## KLaSe2 (R-3m, no. 166)
OFR2 results
calculated band-gap energy: 2.39 eV

## CuBeSe2 (I-42d, no. 122)
PET-OMat-S (machine-learned potential) results
elastic tensor component C44: 18.76 GPa
polycrystalline Poisson's ratio ν (Hill average): 0.399
aggregate compressional wave velocity VP: 4.214 km s⁻¹
polycrystalline shear wave velocity: 1.728 km s⁻¹
θD from the mean sound velocity: 218.3 K

## Li3YAs2 (P-3m1, no. 164), lattice parameters set to Li3AcAs2 values
HSE12 results
calculated minimum direct energy gap: 2.130 eV
orientationally averaged effective hole mass (harmonic average): 0.296 m_e

## S (P42/mnm), at 4 GPa
M06-SX results
calculated band-gap energy: 0.00 eV
experimental value: S (native sulfur, Fddd) at ambient pressure: band gap 2.6 eV (approximate)